Simulation summary

Compound, Symmetry, Theory, Result
Ca-Zn compound CaZn2, Imma, r²SCAN, "RMS atomic displacement (Ca, a axis, 298 K) 0.108 Å; root-mean-square displacement of calcium atoms along b at 298 K 0.106 Å; √⟨u_c²⟩ of Ca at 298 K 0.109 Å; RMS atomic displacement (Zn, a axis, 298 K) 0.103 Å; root-mean-square displacement of zinc atoms along b at 298 K 0.122 Å; √⟨u_c²⟩ of Zn at 298 K 0.108 Å"
Mg3Ti2O7 (magnesium titanium oxide), Cmc2_1, r²SCAN, "RMS atomic displacement (Mg, a axis, 298 K) 0.086 Å; root-mean-square displacement of magnesium atoms along b at 298 K 0.081 Å; √⟨u_c²⟩ of Mg at 298 K 0.079 Å; RMS atomic displacement (Ti, a axis, 298 K) 0.064 Å; root-mean-square displacement of titanium atoms along b at 298 K 0.065 Å; √⟨u_c²⟩ of Ti at 298 K 0.062 Å"
potassium barium orthophosphate (KBaPO4), Pnma, r²SCAN, "RMS atomic displacement (P, a axis, 298 K) 0.085 Å; root-mean-square displacement of phosphorus atoms along b at 298 K 0.079 Å; √⟨u_c²⟩ of P at 298 K 0.079 Å; RMS atomic displacement (O, a axis, 298 K) 0.113 Å; root-mean-square displacement of oxygen atoms along b at 298 K 0.116 Å; √⟨u_c²⟩ of O at 298 K 0.114 Å"
Ba3NbP3O, Pnma, r²SCAN+rVV10, "RMS atomic displacement (Ba, a axis, 298 K) 0.106 Å; root-mean-square displacement of barium atoms along b at 298 K 0.110 Å; √⟨u_c²⟩ of Ba at 298 K 0.110 Å; RMS atomic displacement (Nb, a axis, 298 K) 0.083 Å; root-mean-square displacement of niobium atoms along b at 298 K 0.093 Å; √⟨u_c²⟩ of Nb at 298 K 0.088 Å"
Ba2La2O5 (barium lanthanum oxide), Pnma, r²SCAN, "RMS atomic displacement (Ba, a axis, 298 K) 0.114 Å; root-mean-square displacement of barium atoms along b at 298 K 0.101 Å; √⟨u_c²⟩ of Ba at 298 K 0.110 Å; RMS atomic displacement (La, a axis, 298 K) 0.092 Å; root-mean-square displacement of lanthanum atoms along b at 298 K 0.092 Å; √⟨u_c²⟩ of La at 298 K 0.091 Å"
CuFeAlO4 (copper iron aluminum oxide), P4_122, r²SCAN+U, √⟨u_c²⟩ of Cu at 298 K 0.144 Å; rms displacement of Cu perpendicular to c at 298 K 0.071 Å; √⟨u_c²⟩ of Fe at 298 K 0.070 Å; rms displacement of Fe perpendicular to c at 298 K 0.069 Å; √⟨u_c²⟩ of Al at 298 K 0.065 Å; rms displacement of Al perpendicular to c at 298 K 0.063 Å
Ca2HfO4, Pbca, r²SCAN, "RMS atomic displacement (O, a axis, 298 K) 0.086 Å; root-mean-square displacement of oxygen atoms along b at 298 K 0.087 Å; √⟨u_c²⟩ of O at 298 K 0.084 Å"
Nd4Si2O7Se3, I4_1/amd, r²SCAN, √⟨u_c²⟩ of Nd at 298 K 0.072 Å; rms displacement of Nd perpendicular to c at 298 K 0.079 Å; √⟨u_c²⟩ of Si at 298 K 0.072 Å; rms displacement of Si perpendicular to c at 298 K 0.063 Å; √⟨u_c²⟩ of O at 298 K 0.085 Å; rms displacement of O perpendicular to c at 298 K 0.092 Å
BaZnPF, P4/nmm, r²SCAN, √⟨u_c²⟩ of Ba at 298 K 0.095 Å; rms displacement of Ba perpendicular to c at 298 K 0.090 Å; √⟨u_c²⟩ of Zn at 298 K 0.107 Å; rms displacement of Zn perpendicular to c at 298 K 0.101 Å; √⟨u_c²⟩ of P at 298 K 0.093 Å; rms displacement of P perpendicular to c at 298 K 0.089 Å
SnSiP3, Pnma, r²SCAN, "RMS atomic displacement (P, a axis, 298 K) 0.093 Å; root-mean-square displacement of phosphorus atoms along b at 298 K 0.086 Å; √⟨u_c²⟩ of P at 298 K 0.094 Å"
β-tantalum oxide nitride, P2_1/c, r²SCAN, "RMS atomic displacement (N, a axis, 298 K) 0.062 Å; root-mean-square displacement of nitrogen atoms along b at 298 K 0.056 Å; √⟨u_c²⟩ of N at 298 K 0.057 Å"
K2Co3V2O8(OH)2, C2/m, r²SCAN+U, "RMS atomic displacement (K, a axis, 298 K) 0.115 Å; root-mean-square displacement of potassium atoms along b at 298 K 0.143 Å; √⟨u_c²⟩ of K at 298 K 0.103 Å; RMS atomic displacement (Co, a axis, 298 K) 0.093 Å; root-mean-square displacement of cobalt atoms along b at 298 K 0.077 Å; √⟨u_c²⟩ of Co at 298 K 0.080 Å"
Y2Te5O13, P-1, r²SCAN+rVV10, "RMS atomic displacement (O, a axis, 298 K) 0.113 Å; root-mean-square displacement of oxygen atoms along b at 298 K 0.107 Å; √⟨u_c²⟩ of O at 298 K 0.111 Å"
caesium praseodymium sulfate (CsPr(SO4)2), Pnna, r²SCAN, "RMS atomic displacement (S, a axis, 298 K) 0.096 Å; root-mean-square displacement of sulfur atoms along b at 298 K 0.114 Å; √⟨u_c²⟩ of S at 298 K 0.089 Å; RMS atomic displacement (O, a axis, 298 K) 0.124 Å; root-mean-square displacement of oxygen atoms along b at 298 K 0.133 Å; √⟨u_c²⟩ of O at 298 K 0.114 Å"
Ca2Pt2Ga, C2/c, r²SCAN, "RMS atomic displacement (Ga, a axis, 298 K) 0.091 Å; root-mean-square displacement of gallium atoms along b at 298 K 0.099 Å; √⟨u_c²⟩ of Ga at 298 K 0.080 Å"
magnesium phosphate hydroxide (Mg2(PO4)(OH)), Pnma, r²SCAN, "RMS atomic displacement (Mg, a axis, 298 K) 0.074 Å; root-mean-square displacement of magnesium atoms along b at 298 K 0.073 Å; √⟨u_c²⟩ of Mg at 298 K 0.082 Å; RMS atomic displacement (H, a axis, 298 K) 0.125 Å; root-mean-square displacement of hydrogen atoms along b at 298 K 0.222 Å; √⟨u_c²⟩ of H at 298 K 0.141 Å"